DFT results

When the gas-phase reaction WOCl2 → WOCl + Cl is calculated with r2SCAN-D4//PBE0-D3(BJ) (remark: a ground state's spin is unsure), the ΔHr(T = 298 K) is 456.9 kJ mol⁻¹.

When Al(CH3CH(CH2)CH3)Cl2* decomposition to Al(CH3CH(CH2)CH3)Cl* + Cl* over the Al/Ir-terminated (110) surface of IrAl is calculated with rev-vdW-DF2 (remark: this method puts whole depositions too far uphill), the ΔE_rxn (species adsorbed separately) is 0.11 eV.

When one triplet O2 molecule in non-crystalline SiO2 of normal mass density from a bond-switching simulation (most stable location in one simulation box, center-to-nearest-atom distance in undisturbed glass: 2.81 Å, shortest O···O contact: 2.87 Å) is calculated with r2SCAN on r2SCAN+rVV10 geometries (remark: not checked against measurements; the glass is a bond-switching model; the search can miss sites where the gas takes an electron or reacts; a structure isn't fully relaxed), the solution energy (relative to the free gas, negative if bound) is -0.09 eV.

When an adlayer of SiH on Rh(211) (1.07 nm² cell) is calculated with rev-vdW-DF2, the work function Φ at 15.0 nm⁻² is 4.36 eV and the adsorbate Bader charge, averaged over the adlayer, at 15.0 adsorbates/nm² is 0.57 e.

We ran r2SCAN+rVV10 on HfO2:Gd (Pca2₁, 12.5% cation-site substitution, 3.12% of O sites vacant for charge balance) (coherently strained (001) film, -2% biaxial, disorder represented by one Hf28Gd4O62 quasirandom cell, single ferroelectric domain, 1-axis long, 3-axis parallel to the fluorite-referenced polarization) (remark: not checked against measurements; functionals disagree widely) and found that its e33 is -0.51 C/m².

We ran r²SCAN on an In atom (bonded to 5 O and 1 H; to 5 O without the defect; 1.92 Å from the defect) at interstitial H (charge -1; as H on metal; nearest metals In at 1.9 Å, In at 1.9 Å, Ga at 3.2 Å, Ga at 3.2 Å and Zn at 3.3 Å) in underdense amorphous InGaZnO4 of density 4.75 g/cm³ (remark: not checked against measurements; a learned potential made the glass; usually not the lowest form at this charge; includes a lasting rearrangement of the glass; without the cell's charged background, about 0.2 eV higher per unit of positive charge; with the core hole its sign may differ) and found that its initial-state In 1s core-level binding energy shift relative to the In average in the defect-free film is -0.39 eV and its ΔEB(In 1s, initial state) with respect to the same site in the defect-free cell is -0.41 eV.

When the reaction O-H* + MoO2Cl2 → O-MoO2Cl* + HCl on 4H-SiC(0001), with one OH on each top Si atom (0.98 nm² cell) is calculated with optB88-vdW//r2SCAN+rVV10 (remark: r2SCAN+rVV10 missed its lab check on barriers; a higher saddle may lie on the way; a lower path may exist; on the hexagonally stacked one of this polytype's two terraces), the energy barrier with respect to the adsorbed state is 0.74 eV and the apparent activation energy relative to the separated reactants is 0.26 eV.

When an isolated neutral F–Si atom pair (lowest state found, referenced to the free atoms) is calculated with scalar-relativistic Hartree-Fock (remark: not checked against measurements), the pair interaction energy at an interatomic distance of 1.4 Å is -3.484 eV.

We ran ωB97X-D3(BJ) on the encounter complex for gas-phase conversion of MoO2Br2 and Al(C2H5)3 into MoO2(C2H5)Br and Al(C2H5)2Br by ligand exchange (spin multiplicity 1) and found that its length of the Mo–Br bond that is cleaved in the reaction is 2.36 Å, its Mayer bond order of the Mo–Br bond broken in the reaction is 1.10, its length of the Al–C bond that is cleaved in the reaction is 1.98 Å, its Mayer bond order of the Al–C bond broken in the reaction is 1.00, its Mo–C separation for the bond created by the reaction is 3.80 Å and its Mayer bond order of the Mo–C bond formed in the reaction is 0.00.

When the reaction NH2* + BuSH → SBu* + NH3 (BuSH = butanethiol) on amorphous Si3N4 with 4.3 NH2 and 4.3 NH per nm² (1.16 nm² cell, gas at 10 Pa) is calculated with transition-state theory on ωB97M-V//r2SCAN+rVV10 (remark: not checked against measurements; its edge-sharing tetrahedra may be unusually reactive; one patch of a glass that a learned potential made; the slab has a lower form), the Arrhenius-form activation energy for release of the gaseous product from the surface at 250 °C is 0.43 eV and the log10 of the desorption rate constant of the gaseous product in s⁻¹ at 250 °C is 10.7.

When wz-GaN:Ca,Ti with 25% Ca and 25% Ti as percentages of all cation sites (0 GPa, Ga24Ca12Ti12N48 quasirandom supercell, single configuration, one polar domain) is calculated with r²SCAN (remark: not checked against measurements), the e33 is 1.42 C/m², the e31 is -0.44 C/m², the e15 is -0.24 C/m² and the effective e31 of a clamped film is -1.24 C/m².

We ran transition-state theory on HSE06-D3(BJ)//r2SCAN+rVV10 on trimethoxy(propyl)silane adsorbed on AlN(0001), with NH2 on three in four of the top Al atoms and NH3 on the rest (1.00 nm² cell, gas at 10 Pa) (remark: not checked against measurements; the polar slab has an unscreened field) and found that its base-10 logarithm of the equilibrium fractional coverage of the intact adsorbate at 250 °C, without reactions is -7.2.

We ran r²SCAN on Cl on O's site in amorphous In-Zn oxide (In:Zn = 1:2) (charge -1, as a chloride ion, with two electrons trapped near it, with Cl bonded to Zn at 2.34 Å, Zn at 2.51 Å, Zn at 2.53 Å, In at 2.88 Å) (remark: a learned potential made the glass; the ion has left its site, so it's more like an interstitial near a neutral vacancy; in a larger cell the conduction band may take its electrons) and found that its ω_max of the defect (harmonic, host fixed) is 237 1/cm and its atoms-in-molecules (AIM) charge on that chlorine atom is -0.68 e.

When an O atom (bonded to 2 Ga and 1 Zn at 1.79 to 2.00 Å) in amorphous In-Ga-Zn-O (In:Ga:Zn = 2:1:1) (defect-free, melt-quenched sample 7) is calculated with r2SCAN with semicore states (remark: such values missed their lab check; a learned potential made the glass), the ¹⁷O C_Q is 3.71 MHz.

We ran one-shot HSE06 on r2SCAN+rVV10 orbitals and geometries on a free-standing (101) film of 5 cation layers cut from tetragonal (P42/nmc) Hf0.5Zr0.5O2 (indexed on a 3.6 × 3.6 × 5.2 Å cell, Hf and Zr in alternate planes, with 4 HF taken up on each face per 45 Å² cell) (remark: not checked against measurements; it may have no barrier to the lower form; only metastable) and found that its surface energy (mean of both faces, relative to the crystal and free HF at 0 K) is -0.88 J/m2, its energy above the monoclinic bulk (space group P21/c), with HF referenced to the free molecule at 0 K is -121.3 meV per cation and its adsorption energy per HF relative to the bare film (negative if favorable) is -1.448 eV.

We ran r2SCAN+rVV10 on the reaction Si-H + HF → Si-F + H2 of one molecule with one Si-H bond in hydrogenated amorphous silicon, with 10% H (modelled as H12Si108) (at one 1.49 Å bond picked for a low transition state, with the attacked Si bonded to H at 1.49, H at 1.49, Si at 2.30 and Si at 2.30 Å, and the leaving H to Si at 1.49 Å, the 2nd of 2 such, at the transition state) (remark: a learned potential made the glass; other bonds change too; the highest of 2 saddles) and found that its imaginary wavenumber ν̃‡ with the spectator glass atoms fixed is 509 1/cm, its Si–H distance (attacked atom to leaving atom) is 1.66 Å, its distance between the attacked Si and the F of the molecule is 2.72 Å, its distance between the F of the molecule and the transferred H is 1.29 Å and its interatomic distance from the departing H to the transferring H is 0.93 Å.

When a free-standing (010) slab of polar orthorhombic (Pca21) ZrO2 with 5 cation layers (polar axis along c, clean surfaces) is calculated with r2SCAN+rVV10 (remark: the same calculation in HSE06 missed its lab check; it may have no barrier to the lower form; only metastable; the k-mesh can miss a band edge), the depth of the bulk valence band maximum below the higher of the two surface vacuum levels is 7.68 eV and the E_vac − E_VBM(bulk) on the side with the lower vacuum level is 7.63 eV.

When an O atom (in CHO2; bonded to C; accepting 3 H bonds from O) of reacted HCOOH (split into CHO2 (on Hf) and H (on O)) on HfO2(-111) (monoclinic, hydroxylated, 2.3 terminal OH + 2.3 bridging OH + 2.3 H2O per nm²) (areal coverage of 0.76 per square nanometer) is calculated with r2SCAN ΔSCF on r2SCAN+rVV10 geometries (remark: not checked against measurements; other products may be lower), the O 1s BE shift (reference: O attached to C in HCOOH vapor) is -1.98 eV, the initial-state contribution to the O 1s core-level shift relative to O bonded to C in gas-phase HCOOH is -0.07 eV and the final-state contribution to the O 1s core-level shift relative to O bonded to C in gas-phase HCOOH is -1.91 eV.

When the CH3O* adlayer on Si–Ti-terminated C54-TiSi2(131) (cell axes a < b < c) (surface cell area 1.11 nm²) is calculated with rev-vdW-DF2 (remark: at best metastable in rev-vdW-DF2), the work function Φ at 11.8 nm⁻² is 2.77 eV and the adsorbate Bader charge, averaged over the adlayer, at 11.8 adsorbates/nm² is -0.76 e.

When CHF3 adsorbed on bare Cu(111) (coverage 1.14 per nm², intact) is calculated with r2SCAN+rVV10 (remark: this method missed its lab check), the adsorption energy (negative if bound) is -0.23 eV.

When Hf0.5Zr0.5O2:Ga (Pca2₁, 6.25% cation-site substitution, 1.56% of O sites vacant for charge balance) ((001) film, -3% biaxial strain, one Hf15Zr15Ga2O63 SQS, lowest-barrier unconstrained switching path found, 32 f.u.) is calculated with GGA-PBEsol (remark: not checked against measurements; the path passes a structure below both polar states), the ΔEsw (switching barrier) is 26.3 meV per formula unit.

We ran scalar-relativistic r2SCAN on an isolated pair of neutral Ne and Ta atoms (lowest electronic state found) and found that its energy spacing of the two most stable electronic configurations identified at an interatomic distance of 2.8 Å is 0.10 eV and its energy spacing of the two most stable electronic configurations identified at an interatomic distance of 3 Å is 0.06 eV.

When Bi on Mg's site in MgO [Fm-3m] is calculated with G0W0 from r2SCAN + r2SCAN relaxation energies (remark: spin-orbit coupling matters here, and is left out; an unsure finite-size correction; the host's gap may be too narrow; not converged with the cell's size; not checked against measurements), the (3+/2+) thermodynamic transition level above the valence band edge is 1.89 eV and the (2+/+) thermodynamic transition level above the valence band edge is 2.21 eV.

When β-Ga2O3:Zr (C2/m) with [Zr] = 1.6×10²¹ cm⁻³ (4.17% of the Ga sites) (neutral dopant in a periodic supercell, site coordinated by 6 O, undoped r2SCAN lattice parameters, Cs site symmetry, without SOC) is calculated with LAK on r2SCAN geometries (remark: the same calculation in HSE06 missed its lab check), the theoretical shift in band-gap energy when the undoped host is given as many electrons, balanced by a uniform positive background charge is -0.009 eV, the optical bandgap increase of the undoped host with as many excess electrons in a homogeneous neutralizing background is 1.345 eV, the Drude effective mass of the pure host with as many conduction electrons on a homogeneous positive background is 0.482 m0 and the unscreened Drude plasma energy with the dopants replaced by jellium at the same free-electron density is 2.13 eV.

We ran r2SCAN+rVV10 on wurtzite AlN with Be on 2.08% of the cation sites and O on 2.08% of the anion sites (stress-free, one quasi-random Al47BeN47O cell, single domain) (remark: not checked against measurements) and found that its e33 is 1.52 C/m², its e31 is -0.57 C/m², its e15 is -0.30 C/m² and its effective e31 of a clamped film is -0.99 C/m².

We ran r2SCAN+rVV10 on monoclinic P21/c HfO2 co-doped with La (6.25%) and Nb (6.25%) on the cation sublattice (polar-phase (001) in-plane lattice, ε∥ = -2%, this phase in its lowest-energy epitaxial orientation, single quasirandom Hf28La2Nb2O64 supercell) and found that its mean atomic charge of La from Bader analysis is 2.13 e, its mean atomic charge of Hf from Bader analysis is 2.71 e, its mean atomic charge of Nb from Bader analysis is 2.88 e and its mean atomic charge of O from Bader analysis is -1.34 e.

We ran r2SCAN+rVV10 on one Sb atom on free-standing monolayer GaSe with one Se vacancy in the upper face (remark: this method missed its lab check; may not be converged) and found that its adsorption energy at the most stable site, relative to the isolated atom (positive = bound) is 3.44 eV, its energy of the transition state for crossing the sheet, with the free atom as zero is 0.52 eV, its E_f at the lowest-energy site (μ_Sb = bulk Sb) is -0.65 eV, its transition-state energy for passing through the sheet, relative to bulk Sb is 3.31 eV, its energy change from an adatom on the pristine sheet to the most stable site is -3.24 eV and its energy at the through-sheet saddle point with respect to an adatom on the defect-free sheet is 0.72 eV.

When a Zn atom (bonded to 4 O; 3.84 Å from the defect) (the lower in shift of 2 such) at an O vacancy holding two H (charge +2; as one H on metal and a hydroxyl; the missing O was bonded to 4 Zn; nearest metals Zn at 2.1 Å, Zn at 2.2 Å, Zn at 2.3 Å, Zn at 2.8 Å and Zn at 3.7 Å) in amorphous Ga-Zn oxide (Ga:Zn = 1:5) is calculated with r²SCAN (remark: not checked against measurements; a learned potential made the glass; without the cell's charged background, about 0.2 eV higher per unit of positive charge; with the core hole its sign may differ), the initial-state Zn 1s core-level binding energy shift relative to the Zn average in the defect-free film is -0.33 eV and the ΔEB(Zn 1s, initial state) with respect to the same site in the defect-free cell is 0.20 eV.

When Si-terminated PtSi(011) slab (axes b < a < c) carrying adsorbed SiF4 is calculated with optB88-vdW//rev-vdW-DF2 (remark: the same calculation in rev-vdW-DF2 missed its lab check on binding energies), the adsorption Gibbs free energy ΔG_ads(T, p) at T = 200 °C and p = 10 Pa, harmonic approximation is 0.77 eV, the adsorption Gibbs free energy ΔG_ads(T, p) at T = 300 °C and p = 10 Pa, harmonic approximation is 0.98 eV and the adsorption Gibbs free energy ΔG_ads(T, p) at T = 400 °C and p = 10 Pa, harmonic approximation is 1.19 eV.

We ran HSE06-D3(BJ)//r2SCAN+rVV10 with a CCSD(T) cluster correction on the reaction H* + H* → H2(g) (recombinative desorption) at the two atoms of one dimer (Si-H and Si-H) on otherwise Cl-saturated Si(001)(2×1) (2.36 nm² surface cell) (remark: r2SCAN+rVV10 missed its lab check on barriers) and found that its activation energy is 2.86 eV and its reverse reaction barrier relative to the adsorbed product state is 0.69 eV.

When an ordered monolayer of the alcohol C4H10O (R-OH → RO* + ½ H2, R = butyl) on (110) face of bare tungsten (4.04 × 10¹⁴ molecules/cm², 2 per cell) is calculated with rev-vdW-DF2, the number of gauche defects in the tails is 0 per cell, the mean molecule–substrate bond count is 3 per molecule and the average O–W bond length (molecule–surface) is 2.21 Å.

When the gas-phase dissociative electron attachment e⁻ + iPrCp → C5H4⁻ (SMILES [C]1C=CC=C1) + iPr (parent molecule: isopropylcyclopentadienyl radical) is calculated with ωB97M-V//ωB97X-D3(BJ) (remark: not checked against measurements), the thermodynamic energy threshold E_thr at 0 K is 2.65 eV.